First-principles data

* gas-phase dissociation BMe2(NMe2) → BMe2 + NMe2: CCSD(T)//ωB97X-D3(BJ) (remark: not checked against measurements) ΔE_diss(0 K) 5.33 eV
* monoclinic HfO2 [P21/c, no. 14], complex formed by a Si-for-Hf substitution and the O vacancy, charge -1, at a 3-fold site of O, C1 symmetry, atom: the defect's Si, with 2 O and 1 Hf as neighbours: HSE06 at r2SCAN's lattice ω_E (stiffest axis, all other atoms clamped) 482 cm⁻¹
* Ta [Im-3m, no. 229], substitutional Rh on the Ta site at the 1/2⟨111⟩ edge dislocation, Burgers vector 1/2⟨111⟩, line along ⟨112⟩, glide plane (110), one defect per 8.0 Å of line: RPBE on PBEsol geometries (remark: the same calculation in r2SCAN missed its lab check) binding energy to the dislocation (positive = attractive) 0.33 eV
* non-crystalline Al2O3 carrying 7.2 OH per nm² of surface, surface O atom (bonded to O and 2 Al; 1.9 Å below the adsorbate-free surface's top heavy atom) beside reacted XeF2 (split into Xe (with no bond to the surface) and 2 × F (on Al)), coverage 0.90 per nm²: r2SCAN on r2SCAN+rVV10 geometries (remark: one small patch, and a learned potential made the glass; the surface is metastable, as it has a lower form; other products may be lower) ground-state Bader charge of O -0.81 e